Calculated properties

bare Ru(0001), reaction Ru(chd)(CO)3 → C9H7O3Ru* + H* (by C-H scission; Ru(chd)(CO)3 = tricarbonyl(1,3-cyclohexadiene)ruthenium) at a full inhibitor layer of butanethiol (bound by BuSH → C4H9S* + ½ H2; 5.7 per nm²), 1.57 nm² cell, gas at 10 Pa by transition-state theory on rev-vdW-DF2//r2SCAN+rVV10 (remark: not checked against measurements; from a constrained structure, not a true saddle; with estimated vibrations) → log10[k(250 °C)/s⁻¹] for the adsorbed precursor state reacting -46.6
amorphous SiO2 with 4.1 OH per nm², reaction O-[C3H9Si]* + Zr(NMe2)4 → O-Zr(NMe2)3* + [C3H9Si]NMe2 (Zr(NMe2)4 = tetrakis(dimethylamido)zirconium) at a full inhibitor layer of (dimethylamino)trimethylsilane (bound by SiMe3(NMe2) + H* → SiC3H9* + C2H7N; 2.8 per nm²), less one molecule per cell,, 1.45 nm² cell, gas at 10 Pa by transition-state theory on optB88-vdW//r2SCAN+rVV10 (remark: not checked against measurements; one patch of a glass that a learned potential made; the slab has a lower form; with estimated vibrations) → log10[k(250 °C)/s⁻¹] for the adsorbed precursor state reacting -12.9